Computed values

Q: What does optB88-vdW//rev-vdW-DF2 give for the reaction SiH3Cl* → SiH2Cl* + H* on Co/Si-terminated CoSi(100) precovered with 8.5 Cl per nm² (1.17 nm² cell) (remark: not checked against measurements; the surface itself rearranges; an adsorbed state may be short-lived; the layer rearranges into a higher form than its reference, and a lower one may exist)?
A: The reaction energy with each species adsorbed separately is 0.79 eV.

Q: What does HSE06 hybrid DFT give for N on O's site next to Y on Zr's site in HfZrO4 (Pc) (polar orthorhombic phase, Hf and Zr in alternate (001) planes, charge +3, spin 1/2, on the O site with 1 Hf and 2 Zr at a mean 2.11 Å, about C1 symmetry, nucleus: Hf with 6 O at 1.98 to 2.24 Å and 1 N at 2.25 Å, 2.25 Å from the atom with the most spin) (remark: the isotropic part lacks core polarization)?
A: The smallest-magnitude principal value of the ¹⁷⁷Hf hyperfine tensor is -3.83 MHz, the intermediate-magnitude principal value of the ¹⁷⁷Hf hyperfine tensor is -17.8 MHz and the ¹⁷⁷Hf A-tensor eigenvalue of largest magnitude is -19.5 MHz.

Task: estimate the r2SCAN meta-GGA result for Hf on Zr's site next to N on O's site in monoclinic ZrO2 (P21/c) (charge +4, at a 3-fold site of O, C1 symmetry, local vibrational mode: the highest of 2) (remark: its lab check passed, but had no case like this).
Answer: ν_harm 1117 1/cm and harmonic LVM frequency (defect nitrogen as ¹⁵N instead of ¹⁴N) 1095 1/cm

Q: What does harmonic transition-state theory on optB88-vdW//rev-vdW-DF2 give for the reaction Ru(MeCp)2* + O* → Ru(MeCp)* + cyclo[C(CH3)(O)CHCHCHCH]* on Ru(0001) precovered with 7.5 O per nm² (1.59 nm² surface supercell) (remark: the same calculation in rev-vdW-DF2 missed its lab check on clean surfaces' barriers; only an estimate, as no saddle converged; may be too fast, as any rise to the separated fragments isn't counted)?
A: The lg(kf/s⁻¹) at 200 °C, site-normalised, unit coverages is -9.5, the lg(kf/s⁻¹) at 300 °C, site-normalised, unit coverages is -5.6 and the lg(kf/s⁻¹) at 400 °C, site-normalised, unit coverages is -2.8.